{"formula": "freestanding 1L h-BN", "case": "recoil ejection of N from the surface, 20.66 eV primary knock-on atom N in the topmost position, 3 N–B bonds to the slab, directed along the normal toward vacuum, 4.06 nm² cell, 0 K, one simulation", "xc": "r2SCAN molecular dynamics", "max. N restoring force [eV/Å]": 10.06, "upward displacement of the N atom at maximum force [Å]": 1.25, "polar emission angle as the N comes clear of the surface [deg]": 10, "in-plane E_k of the N recoil as it escapes the surface [eV]": 0.04, "instantaneous kinetic energy of the substrate atoms as the N breaks clear [eV]": 3.75, "displacement of the most displaced slab atom as the nitrogen atom clears the surface [Å]": 0.74}